DFT results

* tetragonal EuC2 (europium dicarbide) in #139, +3% biaxial strain in the (001) plane, other dimensions held: PBEsol (remark: doubtful: the average over energy may be far from the value at the Fermi level itself, and can even change the other way) density of electronic states g(E) within roughly 0.2 eV on either side of the Fermi level 2.496 states/eV per atom, avg. Fermi velocity v_F 0.583 10⁵ m/s, spin polarization around the Fermi energy 95.16 %
* SnPtS2TeSe in C2/m, +1.2% uniaxial strain along [010]: r²SCAN+D3(BJ) lattice parameter along the a axis 11.76 angstrom, unit cell dimension b 7.644 angstrom, c 8.456 angstrom, density 6.699 g/cm3, average nearest-neighbor distance ⟨d_NN⟩ 2.503 angstrom, shortest S–neighbor distance in the first coordination shell 2.398 angstrom